SrPdSb in P-6m2, #187 was studied in DFT (PBEsol), where its phonon-limited resistivity at 300 K equals 23.0 μΩ cm.
Within DFT (PBEsol), HfTaAl4 in F-43m, #216 (in the unit cell of HfZrAl4) is found to have a phonon-limited resistivity at 300 K of 28.0 μΩ cm.